Calculated properties

crystal; system; method; remark; ⁴⁵Sc quadrupolar coupling constant CQ [MHz]; quadrupole asymmetry parameter
m-hafnia; complex of a Sc substitutional on Hf and an O vacancy (Sc_Hf–V_O), charge +2, spin 1/2, on the O site with 3 Hf at a mean 2.08 Å, about C1 symmetry, nucleus: Sc with 6 O at 2.04 to 2.17 Å, part of the defect, 2.17 Å from the atom with the most spin; HSE06; not checked against measurements; -31.2; 0.89